Within r2SCAN+rVV10, a loss peak (mostly the O-H stretch of hydrogen-bonded OH bonded to Si; the lower in wavenumber of 2 such) in the infrared difference spectrum (after less before, reacting groups only, field normal to the surface, 20 cm-1 line width) of the step Hf-O-H* + HfCl4 → Hf-O-HfCl3* + HCl (earlier: HfCl4 binds at O-H and loses Cl as HCl, then H2O replaces the grafted group's Cl with OH, releasing HCl (three times)) on Q³ α-cristobalite SiO2(101) surface (4.9 SiOH nm⁻²) (simulation cell of 1.6 nm²) (remark: such values missed their lab check in r2SCAN+rVV10; the product may have lower forms) is found to have a wave number (harmonic) of 3331 1/cm.

A substitutional In atom neighboring an interstitial O atom in Si (charge 0, Cs symmetry, local vibrational mode: the highest of 2, an asymmetric Si-O-Si stretch) was studied in r2SCAN, where its wave number within the harmonic approximation equals 1071 1/cm, its ω_harm (64-site cell, 1 k-point) equals 1054 1/cm and its harmonic vibrational frequency with ¹⁸O substituted for ¹⁶O at the defect O atom equals 1023 1/cm.